Simulation summary

tetragonal AgAlGeS4 (I-4); r²SCAN; volume 22.6 Å³ per atom
rhombohedral Al3Co4Cu (R-3m); SevenNet-l3i5 (machine-learned potential); volume 11.4 Å³ per atom
Ti2Ta2Se7Te (Pm), -1% biaxial strain in the (001) plane; r2SCAN+D3(BJ); volume 22.3 Å³ per atom
trigonal ordered Hf0.6Ti0.4Se1.8Te0.2 (P3m1); r2SCAN+rVV10; volume 24.6 Å³ per atom
triclinic CoFe10Mn (P-1); GGA-PBEsol; volume 10.9 Å³ per atom
Ru3PtAl4 (R-3m); GGA-PBEsol; volume 13.4 Å³ per atom
tetragonal B2Nb3 (P4/mbm), +2.4% (001) biaxial strain; MACE-MPA-0 (machine-learned potential); volume 13.2 Å³ per atom
KAlSeS (C2); GGA-PBEsol; volume 27.8 Å³ per atom
trigonal ordered YAs0.5Sb0.5 (P3m1), under 3 GPa; r²SCAN; volume 26.6 Å³ per atom
In3Ga3PSb5 (Pmm2), -1.2% biaxial strain in the (001) plane; PET-MAD-S 1.6 (machine-learned potential); volume 24.6 Å³ per atom
orthorhombic Hf3Mn4Nb (Pmmm); MACE-MPA-0 (machine-learned potential); volume 15.5 Å³ per atom
Mg2V3O8 (C2/m); r²SCAN; volume 10.3 Å³ per atom